formula & system & theory & remark & ΔEr averaged over coverage from 0 to this value [eV] \\
\hline
AlN(10-10), with one NH2 on each top Al and one H on each top N, after replacing 6.5 NH2 per nm² by Cl & reaction NH2(surface) + HCl(g) → Cl(surface) + NH3(g), 0.93 nm² supercell & RPA@PBEsol//r2SCAN+rVV10 & not checked against measurements & -0.81 \\